DFT results

| Compound | Space group | Case | Functional | Remark | Magnetic-ion contribution to the states at the poorer edge of that gap [%] |
|---|---|---|---|---|---|
| hexagonal NiY3BSe7 | P6_3, no. 173 | double counting: following, bands: pbesol, kelvin: 600 | PBEsol+DMFT at 600 K | - | 22 |
| hexagonal InPdLa3S7 | P6_3, no. 173 | double counting: following, bands: pbesol, kelvin: 600 | PBEsol+DMFT at 600 K | - | 0.00 |
| tetragonal MoTiCrO6 | P4_2nm, no. 102 | double counting: following, kelvin: 600 | PBEsol+DMFT at 600 K | - | 68 |
| BeVS3 | C2221 | double counting: following, bands: r2scan, kelvin: 600 | r2SCAN+DMFT at 600 K | - | 71 |
| rhombohedral VCrO3 | R3c, no. 161 | - | r2SCAN+DMFT at 600 K | - | 80 |
| Cr3O4 | I41/amd | double counting: following, bands: r2scan, kelvin: 600 | r2SCAN+DMFT at 600 K | - | 44 |
| monoclinic RuFeSr2O6 | C2/m, no. 12 | double counting: following, kelvin: 600 | PBEsol+DMFT at 600 K | - | 17 |
| orthorhombic Ni2SiO4 | Pnma, no. 62 | - | PBEsol+DMFT at 600 K | - | 0.00 |
| monoclinic CoAgF5 | C2/c, no. 15 | double counting: following, bands: pbesol, kelvin: 600 | PBEsol+DMFT at 600 K | - | 17 |
| tetragonal CoMg2O4 | P4_122, no. 91 | double counting: following, bands: pbesol, kelvin: 600 | PBEsol+DMFT at 600 K | - | 78 |
| triclinic NiRbO2 | P-1, no. 2 | double counting: following, bands: r2scan, kelvin: 600 | r2SCAN+DMFT at 600 K | - | 55 |
| triclinic NiKO2 | P-1, no. 2 | double counting: following, bands: pbesol, kelvin: 600 | PBEsol+DMFT at 600 K | - | 51 |
| triclinic Fe5O8 | P-1, no. 2 | double counting: following, bands: pbesol, kelvin: 600 | PBEsol+DMFT at 600 K | - | 13 |
| rhombohedral RbFeC2O6 | R-3, no. 148 | - | PBEsol+DMFT at 600 K | - | 40 |
| K2Co(SeO4)2·2H2O | P-1 | - | PBEsol+DMFT at 600 K | - | 25 |
| monoclinic CoHoB5O10 | P2_1/c, no. 14 | - | PBEsol+DMFT at 600 K | 4f levels left out | 80 |
| Pr2CoO4 | Cmce | double counting: following, kelvin: 600 | PBEsol+DMFT at 600 K | 4f levels left out | 11 |
| monoclinic Co2LiO4 | C2/c, no. 15 | double counting: following, bands: pbesol, kelvin: 600 | PBEsol+DMFT at 600 K | - | 67 |
| BiFe2O5 | Pbam | double counting: following, bands: pbesol, kelvin: 600 | PBEsol+DMFT at 600 K | - | 17 |
| orthorhombic AgLi2O2 | Immm, no. 71 | double counting: following, bands: r2scan, kelvin: 600 | r2SCAN+DMFT at 600 K | - | 35 |
| cubic NiO | - | double counting: following, kelvin: 600 | PBEsol+DMFT at 600 K | - | 0.00 |
| hexagonal CrBa3S5 | P6_3/mcm, no. 193 | - | PBEsol+DMFT at 600 K | - | 0.00 |
| tetragonal GeVO4 | P-42_1m, no. 113 | - | r2SCAN+DMFT at 600 K | - | 86 |
| cubic CoO | Fm-3m, no. 225 | double counting: following, kelvin: 600 | PBEsol+DMFT at 600 K | - | 0.00 |